Simulation summary

RaAl2Po4 (Cccm)
functional: r2SCAN+rVV10
calculated smallest direct band-gap energy E_g,dir: 1.65 eV

YAg2BS4 (No. 121)
functional: HSE
calculated band gap E_g: 0.88 eV

DyPd2Ga (No. 194)
functional: GGA-PBE
B_0: 107 GPa

copper(I) vanadate (No. 121)
functional: r2SCAN+rVV10
mean atomic volume: 11.3 Å3/atom

NaB12 (No. 225)
functional: GGA-PBE
heat of formation: 0.10 eV/atom

ordered Ga2Se0.5S2.5 (No. 25)
functional: r2SCAN+rVV10
heat of formation: -0.79 eV/atom

CuZn5Ga (C2/m), no spin
functional: r²SCAN
density: 7.50 g/cc
cohesive energy per atom: 1.99 eV/atom
N(E_F): 0.24 per eV per atom

Cs2MnAuCl6 (No. 139)
functional: r2SCAN+U
mean atomic volume: 29.1 Å3/atom